Computed values

Ag2Cu2Te3I2 (P-3m1) by r²SCAN+rVV10 -> density 6.81 g/cm³, energy above competing phases 200 meV/atom, cohesive energy 2.73 eV/atom, states at Fermi level 0.38 per eV per atom
Al<sub>2</sub>Ga<sub>6</sub>HfTi<sub>2</sub>Zn (Pmmm, #47) by r2SCAN -> energy of formation -0.37 eV/atom